First-principles data

formula  space group  theory  remark  ΔH_mix relative to Li2HgSiSe4 (Pmn21) and Ag2HgSiSe4 (Pmn21) [meV/atom]
Li3AgHg2Si2Se8  P1, No. 1  hybrid DFT (HSE06)  doubtful: it includes the strain energy of another functional's geometry  -0.234